First-principles data

* NbSiO4 in P2: DFT (PBEsol) formation energy -2.51 eV per atom
* CdSbAlS4 in I-4: HSE06@PBE theoretical smallest direct gap 2.080 eV
* Mn3CoNi4 in Cmmm, +1.6% biaxial strain in the (001) plane: DFT (PBE) (remark: doubtful) magnetic moment 1.84 μB per atom
* H in Cmmm, +1.5% shear strain between [010] and [100]: rSCAN electron effective mass 0.79 electron masses